Calculated properties

When monoclinic In$_2$BiSb (space group P2$_1$/m) (+1.5% biaxial strain in the (100) plane) is calculated with HSE12s, the near-Fermi-level density of states (DOS, window half-width ≈ 0.2 eV) is 0.229 states/eV per atom.

We ran DFT (LDA) on Ni2Ge (space group P-62m) (on the lattice of Pt2Ge) and found that its near-Fermi-level density of states (DOS, window half-width ≈ 0.2 eV) is 0.471 states/eV per atom.

We ran DFT-PBEsol on Zn5Se4Te (space group I4/mmm) and found that its near-Fermi-level density of states (DOS, window half-width ≈ 0.2 eV) is 0.341 states/eV per atom.

We ran DFT (LDA) on Hf2ZrSe4Te2 (space group P-3m1) (+1.5% biaxial strain in the (0001) plane, other dimensions held) and found that its near-Fermi-level density of states (DOS, window half-width ≈ 0.2 eV) is 0.160 states/eV per atom.

When Lu2O (space group P-3m1) is calculated with DFT-r2SCAN, the near-Fermi-level density of states (DOS, window half-width ≈ 0.2 eV) is 0.921 states/eV per atom, the Fermi-surface average of v$_F$ is 3.290 10⁵ m/s, the Voigt–Reuss–Hill shear modulus is 56.40 GPa, the aggregate Young's modulus Y (VRH) is 142.2 GPa, the C$_{11}$ is 178.9 GPa and the C$_{12}$ is 50.91 GPa.

When TlIrCrO6 (space group P312) is calculated with DFT-PBEsol (remark: doubtful), the near-Fermi-level density of states (DOS, window half-width ≈ 0.2 eV) is 0.572 states/eV per atom and the maximum local spin moment is 1.342 Bohr magnetons.

When cubic CuAuAgIn (space group F$\bar{4}$3m) (on the lattice of PdAuAgIn) is calculated with DFT-r2SCAN, the near-Fermi-level density of states (DOS, window half-width ≈ 0.2 eV) is 0.260 states/eV per atom and the Fermi-surface average of v$_F$ is 13.72 10⁵ m/s.

We ran DFT-r2SCAN on tetragonal CsLaPb$_2$O$_6$ (space group P4/mmm) and found that its near-Fermi-level density of states (DOS, window half-width ≈ 0.2 eV) is 0.217 states/eV per atom.

When tetragonal RhAl$_2$Cu$_2$ (space group P4/m) is calculated with LDA (VWN), the near-Fermi-level density of states (DOS, window half-width ≈ 0.2 eV) is 0.401 states/eV per atom.

When rhombohedral Ti$_3$MoN$_4$ (space group R$\bar{3}$m) (+1% biaxial strain in the (0001) plane) is calculated with DFT-PBEsol, the near-Fermi-level density of states (DOS, window half-width ≈ 0.2 eV) is 0.468 states/eV per atom, the E$_{strained}$ − E$_{unstrained}$ is 2.748 meV per atom and the ⟨σ$_∥$⟩ (tension positive) is 4.852 GPa.

We ran DFT-r2SCAN on tetragonal Sc$_3$Au$_2$In (space group P4/mmm) and found that its near-Fermi-level density of states (DOS, window half-width ≈ 0.2 eV) is 0.649 states/eV per atom, its Voigt–Reuss–Hill shear modulus is 34.76 GPa, its aggregate Young's modulus Y (VRH) is 93.09 GPa, its C$_{11}$ is 126.6 GPa, its C$_{12}$ is 80.80 GPa and its C$_{13}$ is 86.01 GPa.

We ran DFT-PBEsol on MgRuCo2C (space group P4/mmm) and found that its near-Fermi-level density of states (DOS, window half-width ≈ 0.2 eV) is 1.034 states/eV per atom, its spin polarisation near the Fermi level is -52.96 %, its Voigt–Reuss–Hill shear modulus is 113.6 GPa, its aggregate Young's modulus Y (VRH) is 282.4 GPa, its C$_{11}$ is 337.0 GPa and its C$_{12}$ is 46.00 GPa.

When HfZr4C4O (space group I4/mmm) is calculated with DFT-PBEsol, the near-Fermi-level density of states (DOS, window half-width ≈ 0.2 eV) is 0.190 states/eV per atom.

When tetragonal Fe$_4$CoPd$_3$ (space group P4/mmm) is calculated with DFT-PBEsol, the near-Fermi-level density of states (DOS, window half-width ≈ 0.2 eV) is 0.777 states/eV per atom, the spin polarisation near the Fermi level is -63.47 % and the maximum local spin moment is 2.962 Bohr magnetons.

We ran mBEEF on orthorhombic CrCo$_5$ (space group Amm2) (remark: doubtful) and found that its near-Fermi-level density of states (DOS, window half-width ≈ 0.2 eV) is 0.877 states/eV per atom, its spin polarisation near the Fermi level is -36.12 % and its maximum local spin moment is 2.140 Bohr magnetons.

We ran DFT-r2SCAN on cubic perovskite CaRuO$_3$ and found that its near-Fermi-level density of states (DOS, window half-width ≈ 0.2 eV) is 0.227 states/eV per atom, its spin polarisation near the Fermi level is -72.44 % and its maximum local spin moment is 1.270 Bohr magnetons.

We ran DFT-r2SCAN on trigonal Zr$_3$NbIn$_2$C$_2$ (space group P3m1) and found that its near-Fermi-level density of states (DOS, window half-width ≈ 0.2 eV) is 0.342 states/eV per atom, its Voigt–Reuss–Hill shear modulus is 86.27 GPa, its aggregate Young's modulus Y (VRH) is 212.7 GPa, its C$_{11}$ is 244.2 GPa, its C$_{12}$ is 61.94 GPa and its C$_{13}$ is 86.43 GPa.

When cubic TaW$_2$ (space group Fd$\bar{3}$m) is calculated with DFT (LDA), the near-Fermi-level density of states (DOS, window half-width ≈ 0.2 eV) is 0.941 states/eV per atom.

When orthorhombic TiRuNi$_3$In$_3$ (space group Amm2) is calculated with WC, the near-Fermi-level density of states (DOS, window half-width ≈ 0.2 eV) is 0.709 states/eV per atom.

When tetragonal TiTaNiCu$_2$ (space group P4/nmm) (-3.6% biaxial strain in the (110) plane, other dimensions held) is calculated with DFT-r2SCAN, the near-Fermi-level density of states (DOS, window half-width ≈ 0.2 eV) is 0.451 states/eV per atom, the E$_{strained}$ − E$_{unstrained}$ is 55.45 meV per atom and the ⟨σ$_∥$⟩ (tension positive) is -19.34 GPa.

We ran LAK on tetragonal Ba$_2$LuWO$_6$ (space group P4/mmm) (+2% uniaxial strain along [100]) and found that its near-Fermi-level density of states (DOS, window half-width ≈ 0.2 eV) is 0.140 states/eV per atom.

We ran DFT-r2SCAN on trigonal Sc$_3$TiSn$_2$N$_2$ (space group P3m1) (+0.8% biaxial strain in the (0001) plane) and found that its near-Fermi-level density of states (DOS, window half-width ≈ 0.2 eV) is 0.396 states/eV per atom, its E$_{strained}$ − E$_{unstrained}$ is 1.883 meV per atom and its ⟨σ$_∥$⟩ (tension positive) is 2.211 GPa.

When tetragonal MgZrPd$_2$ (space group P4/mmm) is calculated with DFT-r2SCAN, the near-Fermi-level density of states (DOS, window half-width ≈ 0.2 eV) is 0.691 states/eV per atom, the Fermi-surface average of v$_F$ is 4.460 10⁵ m/s and the E − E(Fm$\bar{3}$m) is 35.67 meV per atom.

We ran DFT-PBEsol on rhombohedral IrMg2O6Zn (space group #146) (shear strain of +3% between the [11-20] and [0001] directions) and found that its near-Fermi-level density of states (DOS, window half-width ≈ 0.2 eV) is 0.698 states/eV per atom, its E$_{strained}$ − E$_{unstrained}$ is 1.372 meV per atom and its shear stress τ is 1.372 GPa.